{"compound": "cubic SnCuCoTi", "space_group": "F-43m", "method": "r2SCAN meta-GGA", "mean atoms-in-molecules (AIM) charge on Ti [e]": 1.31, "mean atoms-in-molecules (AIM) charge on Co [e]": -0.80, "mean atoms-in-molecules (AIM) charge on Cu [e]": -0.40, "mean atoms-in-molecules (AIM) charge on Sn [e]": -0.10}
{"compound": "triclinic CuFe2As2O10H2", "space_group": "P-1", "method": "r2SCAN+U", "mean atoms-in-molecules (AIM) charge on Cu [e]": 1.29, "mean atoms-in-molecules (AIM) charge on Fe [e]": 2.02, "mean atoms-in-molecules (AIM) charge on H [e]": 0.63, "mean atoms-in-molecules (AIM) charge on As [e]": 2.87, "mean atoms-in-molecules (AIM) charge on O [e]": -1.23}